Task: estimate the PET-OMat-S (machine-learned potential) result for Zn3STe2 [P3m1].
Answer: lowest Γ-point phonon frequency excluding acoustic modes (imaginary reported as negative) 37.18 cm-1, average lattice thermal conductivity at 300 K 5.062 W/m·K, lattice thermal conductivity perpendicular to the c axis at 300 K 4.936 W/m·K, lattice thermal conductivity κL along c at 300 K 5.315 W/m·K and mean phonon thermal conductivity κph at 300 K, excluding phonon-isotope scattering 5.162 W/m·K

Task: estimate the DFT (PBEsol) result for rhombohedral perovskite AlBiO3 (strained +2.25% in shear between [1-100] and [11-20]).
Answer: lowest Γ-point phonon frequency excluding acoustic modes (imaginary reported as negative) 79.72 cm-1, average electronic part of the relative permittivity 6.210 and zero-frequency electronic refractive index (directional average) 2.492

Q: What does r2SCAN+D3(BJ) give for Zr2S2SeTe [P3m1]?
A: The lowest Γ-point phonon frequency excluding acoustic modes (imaginary reported as negative) is 26.18 cm-1.

Task: estimate the DFT (PBEsol) result for magnesium germanium nitride [R3m].
Answer: lowest Γ-point phonon frequency excluding acoustic modes (imaginary reported as negative) 150.6 cm-1, average lattice thermal conductivity at 300 K 47.72 W/m·K, lattice thermal conductivity perpendicular to the c axis at 300 K 54.16 W/m·K, lattice thermal conductivity κL along c at 300 K 34.85 W/m·K and mean phonon thermal conductivity κph at 300 K, excluding phonon-isotope scattering 53.81 W/m·K

Task: estimate the DFT (r2SCAN) result for AlZnNO [Pca21].
Answer: lowest Γ-point phonon frequency excluding acoustic modes (imaginary reported as negative) 126.4 cm-1, average electronic part of the relative permittivity 4.107 and zero-frequency electronic refractive index (directional average) 2.027

Q: What does PET-OMat-S (machine-learned potential) give for Ca2Co2Ge2C [C2/m]?
A: The lowest Γ-point phonon frequency excluding acoustic modes (imaginary reported as negative) is 113.8 cm-1.

Q: What does DFT (r2SCAN) give for Cd2SrBa3S6 [Cm]?
A: The lowest Γ-point phonon frequency excluding acoustic modes (imaginary reported as negative) is 46.76 cm-1, the average electronic part of the relative permittivity is 5.119 and the zero-frequency electronic refractive index (directional average) is 2.263.

Q: What does PET-OMat-S (machine-learned potential) give for PdTa [P4/mmm]?
A: The lowest Γ-point phonon frequency excluding acoustic modes (imaginary reported as negative) is 130.0 cm-1.